LC-ωPBE-D3(BJ)/SMD//B3LYP-D4 predicts that Si-Si bond cleavage in SiH(SiH₃)F-SiH₃ (a cluster model of silicon) by OH⁻ in aqueous solution (3 further explicit waters, etchant at 1 mol/L, associative path) (remark: this method missed its lab check) has a Gibbs energy change at 25 °C on going from the separated reactants to transition state 1 (Si-O formation accompanied by 2 H transfers) of 32.8 kJ/mol.
HSE06 + one-dimensional multiphonon theory predicts that Au substituting for Al in 2H-AlN (net spin 3 μB at charge +1 and 2 μB at charge 0) (remark: other routes probably dominate; depends on where the coupling is taken; such values missed their lab check badly, and real capture can be far faster) has a direct multiphonon hole capture cross-section at 300 K, charge state 0 of 1.6e-18 cm², a direct multiphonon hole capture cross-section at 150 K, charge state 0 of 1.3e-18 cm², a direct multiphonon hole capture cross-section at 450 K, charge state 0 of 2.3e-18 cm², a hole trapping coefficient at 300 K via direct multiphonon emission, trap charge state 0 prior to capture of 1.5e-11 cm³/s and a local Arrhenius activation energy of the cross-section for capturing a hole at charge 0, near 300 K of 0.02 eV.
RPBE predicts that migration of the complex of substitutional S and a vacancy on Ir sites along the Σ3 (111) symmetric tilt grain boundary about [11̄0] in CsCl-structured IrAl (remark: not checked against measurements) has a segregation energy relative to the same defect in bulk IrAl (negative = favourable) of -1.43 eV.
r2SCAN+rVV10//rev-vdW-DF2 gives the elementary step BH₃* → BH₂* + H* on Cl-covered Mo(321) with 7.2 preadsorbed Cl atoms per nm² (1.11 nm² cell) (remark: the same calculation in rev-vdW-DF2 missed its lab check on clean surfaces' barriers; the layer rearranges into a higher form than its reference, and a lower one may exist) a transition-state energy relative to the adsorbed reactant of 0.01 eV, a transition-state energy relative to the separately adsorbed products of 0.61 eV and a transition-state energy relative to that on the clean surface, both referenced to the gas phase of 0.49 eV.
G0W0@ωB97X-D3(BJ)//ωB97X-D3(BJ) gives gaseous PCl2(NEtMe) (name: dichloro(ethylmethylamino)phosphine) (remark: not checked against measurements) a vertical ionization energy from occupied level 16 (counted from the HOMO, degenerate levels as one) of 20.9 eV, a vertical ionization energy from occupied level 17 (counted from the HOMO, degenerate levels as one) of 22.8 eV, a vertical ionization energy from occupied level 18 (counted from the HOMO, degenerate levels as one) of 24.5 eV, a vertical ionization energy from occupied level 19 (counted from the HOMO, degenerate levels as one) of 24.7 eV, a vertical ionization energy from occupied level 20 (counted from the HOMO, degenerate levels as one) of 25.9 eV and a vertical ionization energy from occupied level 21 (counted from the HOMO, degenerate levels as one) of 29.0 eV.
r²SCAN gives a Ga atom (bonded to 4 O; 3.70 Å from the defect) at an O vacancy (charge 0; the missing O was bonded to 2 In and 1 Ga; nearest metals Ga at 1.5 Å, In at 1.7 Å, In at 2.2 Å, Ga at 3.3 Å and Ga at 3.5 Å) in a-InGaZnO (In:Ga:Zn = 1:1:2) (remark: not checked against measurements; a learned potential made the glass; with the core hole its sign may differ) a ΔEB(Ga 1s, initial state) with respect to the pristine-film Ga average of 0.25 eV and a Ga 1s binding energy shift in the initial-state approximation, relative to the same atom without the defect of -0.11 eV.
r2SCAN+rVV10 gives an F atom (in F5Mo; bonded to Mo; accepting an H bond from O; one of 4 alike) of reacted MoF6 (split into F5MoO (with O from the slab, on Hf) and F (on Hf)) on surface-hydroxylated m-HfO₂(001) (7.6 OH_br/nm²) (coverage 0.95 per nm²) (remark: other products may be lower) a r(F-Mo) of 1.88 angstrom, a H···A hydrogen-bond length (accepted from O) of 1.86 angstrom and a z coordinate relative to the highest non-hydrogen atom of the slab without adsorbate of 2.4 angstrom.
r²SCAN gives a Zn atom (bonded to 4 O; to 5 O without the defect; 2.29 Å from the defect) at an O vacancy (charge 0; the missing O was bonded to 1 In and 3 Zn; nearest metals In at 1.9 Å, Zn at 2.0 Å, Zn at 2.3 Å, Zn at 2.4 Å and In at 2.9 Å) in amorphous In-Zn oxide (In:Zn = 1:1) (remark: such values missed their lab check; a learned potential made the glass; it may ionize in a larger cell) a ⁶⁷Zn C_Q of 28.7 MHz and an electric field gradient asymmetry parameter of 0.80.